Computed values

Task: estimate the r2SCAN result for RhZn<sub>6</sub> (space group Cmmm).
Answer: bulk resistivity times mean free path along the axis where the product is largest 13.9 ×10⁻¹⁶ Ω m²

Task: estimate the r2SCAN+rVV10 result for C<sub>14</sub>H<sub>15</sub>ClO<sub>2</sub> (space group P2<sub>1</sub>).
Answer: average Bader volume of C 9.0 Å3, average Bader volume of H 6.2 Å3, average Bader volume of O 17.1 Å3 and average Bader volume of Cl 29.5 Å3